DFT results

crystal & theory & remark & result \\
\hline
one adsorbed B atom on an Ir(100) substrate & r2SCAN+rVV10 & this method missed its lab check on barriers & E_a for hopping along the fast-diffusion direction 1.744 eV \\
Ag(110) with a single Ag adatom & RPBE & the same calculation in r2SCAN+rVV10 missed its lab check on barriers & E_a for hopping along the fast-diffusion direction 0.235 eV; ΔE_hop, second easiest direction 0.731 eV; activation energy for adatom exchange with a surface atom 0.249 eV \\
one adsorbed Ag atom on an Re(0001) substrate & r2SCAN+rVV10 & this method missed its lab check on barriers & E_a for hopping along the fast-diffusion direction 0.115 eV \\
a single In adatom on Ta(110) & RPBE & the same calculation in r2SCAN+rVV10 missed its lab check on barriers & E_a for hopping along the fast-diffusion direction 0.054 eV \\
single Co adatom on one layer of pseudomorphic Ni on Cu(111) & PBEsol & not checked against measurements; the added element's arrangement is assumed & E_a for hopping along the fast-diffusion direction 0.132 eV \\
one adsorbed Y atom on an Mo(110) substrate & PBEsol & the same calculation in r2SCAN+rVV10 missed its lab check on barriers & E_a for hopping along the fast-diffusion direction 0.195 eV \\
a single Au adatom on bare InP(110) & rev-vdW-DF2 & the same calculation in r2SCAN+rVV10 missed its lab check on barriers & E_a for hopping along the fast-diffusion direction 0.118 eV; ΔE_hop, second easiest direction 0.870 eV \\
a single V adatom on Rh(111) & PBEsol & the same calculation in r2SCAN+rVV10 missed its lab check on barriers & E_a for hopping along the fast-diffusion direction 0.405 eV \\
H monomer on monolayer MoSe2 & HSE06//r2SCAN+rVV10 & the same calculation in r2SCAN+rVV10 missed its lab check on barriers & E_a for hopping along the fast-diffusion direction 1.094 eV \\
isolated Cl adatom on clean Ta-terminated θ-TaN(0001) & RPBE & the same calculation in r2SCAN+rVV10 missed its lab check on barriers & E_a for hopping along the fast-diffusion direction 0.342 eV \\
one magnesium atom adsorbed on the bare (001) face of β-phase Mo2N & r2SCAN+rVV10 & this method missed its lab check on barriers; the slab's magnetism may be an artefact & E_a for hopping along the fast-diffusion direction 0.435 eV \\
Bi/AlN(10-10) (single adatom, bare surface) & rev-vdW-DF2 & the same calculation in r2SCAN+rVV10 missed its lab check on barriers; assumes that the spin changes freely along the path & E_a for hopping along the fast-diffusion direction 0.487 eV; ΔE_hop, second easiest direction 1.414 eV \\
a single Al adatom on Al(111) with Ti in a quarter of its top layer & r2SCAN+rVV10 & not checked against measurements; the added element's arrangement is assumed & E_a for hopping along the fast-diffusion direction 0.068 eV \\
a single In adatom on W(100) & PBEsol & the same calculation in r2SCAN+rVV10 missed its lab check on barriers & E_a for hopping along the fast-diffusion direction 0.824 eV; ΔE_hop, second easiest direction 1.168 eV; activation energy for adatom exchange with a surface atom 1.570 eV \\
a single Ni adatom on graphene under 1.5% of biaxial tension & rev-vdW-DF2 & the same calculation in r2SCAN+rVV10 missed its lab check on barriers & E_a for hopping along the fast-diffusion direction 0.231 eV \\
a single Al adatom on monolayer 1T-PtS2 & PBEsol & the same calculation in r2SCAN+rVV10 missed its lab check on barriers; the adatom is metastable, as it's lower once it enters or rearranges the surface; it may sink or react before it hops & E_a for hopping along the fast-diffusion direction 0.393 eV \\
individual Ta adatom on Co(0001) at +1.5% (tensile) in-plane biaxial strain & RPBE & not checked against measurements & E_a for hopping along the fast-diffusion direction 0.291 eV \\
a single Fe adatom on 4H-SiC(0001), with one H on each top Si atom & HSE06//r2SCAN+rVV10 & the same calculation in r2SCAN+rVV10 missed its lab check on barriers & E_a for hopping along the fast-diffusion direction 0.637 eV \\
one adsorbed Ni atom on an Os(0001) substrate & PBEsol & the same calculation in r2SCAN+rVV10 missed its lab check on barriers & E_a for hopping along the fast-diffusion direction 0.349 eV \\
one adsorbed In atom on an Ni(100) substrate & RPBE & the same calculation in r2SCAN+rVV10 missed its lab check on barriers & E_a for hopping along the fast-diffusion direction 0.214 eV \\
single W adatom on bare CoSi2(111), ending in a Si-Co-Si trilayer & rev-vdW-DF2 & the same calculation in r2SCAN+rVV10 missed its lab check on barriers & E_a for hopping along the fast-diffusion direction 2.731 eV \\
a single Ge adatom on Si(111), with one Cl on each top Si atom & PBEsol & the same calculation in r2SCAN+rVV10 missed its lab check on barriers; the adatom is metastable, as it's lower once it enters or rearranges the surface; it may sink or react before it hops & E_a for hopping along the fast-diffusion direction 0.699 eV \\
individual Ni adatom on Ru(0001) at +1.5% (tensile) in-plane biaxial strain & RPBE & not checked against measurements & E_a for hopping along the fast-diffusion direction 0.285 eV \\
one Ga atom adsorbed on the (111) face of TiN terminated by NH in place of every atom of the next N plane & r2SCAN+rVV10 & this method missed its lab check on barriers; an idealized termination & E_a for hopping along the fast-diffusion direction 0.388 eV \\
a single P adatom on Pd(100) & RPBE & the same calculation in r2SCAN+rVV10 missed its lab check on barriers; the program warned about an electronic state; the slab's magnetism may be an artefact & E_a for hopping along the fast-diffusion direction 0.850 eV \\
one adsorbed Fe atom on an Zn(0001) substrate & PBEsol & the same calculation in r2SCAN+rVV10 missed its lab check on barriers & E_a for hopping along the fast-diffusion direction 0.155 eV; activation energy for adatom exchange with a surface atom 0.608 eV \\
Sn/TiC(100) (single adatom, bare surface) & rev-vdW-DF2 & the same calculation in r2SCAN+rVV10 missed its lab check on barriers & E_a for hopping along the fast-diffusion direction 0.068 eV \\
Ti/NiAl(110) (single adatom, bare surface) & r2SCAN+rVV10 & this method missed its lab check on barriers & E_a for hopping along the fast-diffusion direction 0.386 eV; ΔE_hop, second easiest direction 0.656 eV \\
single O adatom on a clean WC(0001) slab terminated by W & rev-vdW-DF2 & the same calculation in r2SCAN+rVV10 missed its lab check on barriers & E_a for hopping along the fast-diffusion direction 1.014 eV \\
Mo adatom on single-layer 1T-HfSe2 & rev-vdW-DF2 & the same calculation in r2SCAN+rVV10 missed its lab check on barriers & E_a for hopping along the fast-diffusion direction 0.987 eV \\
Pt/InAs(110) (single adatom, bare surface) & HSE06//r2SCAN+rVV10 & the same calculation in r2SCAN+rVV10 missed its lab check on barriers; the adatom is metastable, as it's lower once it enters or rearranges the surface; it may sink or react before it hops; probably depends on the cell's size & E_a for hopping along the fast-diffusion direction 0.388 eV \\
isolated Al adatom on strained Ti(0001) (in-plane ε_xx = ε_yy = −1.5%) & RPBE & not checked against measurements & E_a for hopping along the fast-diffusion direction 0.057 eV \\